| Formula | Space group | Method | Remark | Result |
|---|---|---|---|---|
| Mg2Ni4Cr3Mo3O24 | Amm2, no. 38 | r²SCAN | - | shear modulus 49 GPa; Young's modulus 121 GPa |
| LiYMgWN4 | Pna21 | r²SCAN | - | bulk modulus 77 GPa |
| ZrTi5C3 | C2/m, no. 12 | linear response in r2SCAN | - | electron-phonon coupling λ 0.37 |
| CoSc6N4 | I4/mmm | r²SCAN | the magnetic order is undecided | largest atomic moment 1.25 μB; magnetisation 0.03 T; size of the spin polarisation at Fermi level 45 %; lead of parallel spins over the best other order 1 meV per magnetic atom |
| BaGe2Te2Se3 | I41/amd, no. 141 | r2SCAN+rVV10 | - | density 5.09 g/cm³; cohesive energy 3.66 eV/atom |
| NdBiOS2 | P4/nmm, no. 129 | HSE06+D3 | - | formation energy -1.85 eV/atom |
| Nd7ThB48 | I4/mmm, no. 139 | r²SCAN | - | contrast of the reflectance between polarisations at 555 nm 0 points |
| BaCuAs2O7 | P21/c, no. 14 | r2SCAN+U | - | volume 14.6 Å³/atom |